| crystal | space group | system | functional | remark | result |
|---|---|---|---|---|---|
| Ru(0001), with a quarter layer of O in hcp hollows (2×2) | - | surface Ru atom (bonded to H and 9 Ru, and to 2 B of the adsorbate; 1.1 Å below the adsorbate-free surface's top heavy atom) beside reacted B2H6 (split into B2H5 (on Ru) and H (on Ru)), coverage 0.99 per nm² | r2SCAN ΔSCF on r2SCAN+rVV10 geometries | its lab check passed, but had no case like this; other products may be lower | Ru 3d5/2 binding energy (referenced to the Fermi level, calibrated to one measured line) 279.76 eV; Ru 3d5/2 core-level shift with respect to the substrate line -0.24 eV; Ru 3d5/2 BE shift from the substrate line (initial-state part only) -0.32 eV; Ru 3d5/2 XPS shift due to final-state effects, measured from the substrate's own peak 0.08 eV |
| substitutional Ge at the Mo site 0.6 Å below the Si-terminated Mo$_3$Si(110) surface | - | - | rev-vdW-DF2 | - | Δz of Ge from the topmost clean-surface atoms (positive outward) -0.41 Å; Ge offset from the lattice site 0.28 Å; d$_{min}$(Ge–Si) 2.62 Å; d$_{min}$(Ge–Mo) 2.68 Å; atoms-in-molecules (AIM) charge of germanium -0.02 e; maximum host-atom displacement Δr$_{max}$ 0.17 Å |
| substrate-free HfO$_2$ film with a thickness of 6 cation layers, cut parallel to the (100) plane of the polar Pca21 crystal | - | 25 Å² surface cell with 2 O chemisorbed on each side in a peroxide configuration, polar along [001] | r2SCAN+rVV10 | not checked against measurements | average nearest-neighbour bond length in cation plane 1 counted inwards from the surface (mean of upper and lower faces) 2.093 Å; average nearest-neighbour bond length in cation plane 2 counted inwards from the surface (mean of upper and lower faces) 2.119 Å; average nearest-neighbour bond length in cation plane 3 counted inwards from the surface (mean of upper and lower faces) 2.124 Å |
| beta-Si3N4 | P63/m | P on Si's site next to interstitial H, net spin 0 μB at charge 0 and 1 μB at charge -1 | HISS | it has rearranged away from the named sites; one charge is never the lowest (negative U); such values missed their lab check | E$_{opt}$ (vertical), electron photoionization to the conduction band from charge -1 3.85 eV; vertical emission energy for radiative hole capture at charge state -1 2.77 eV |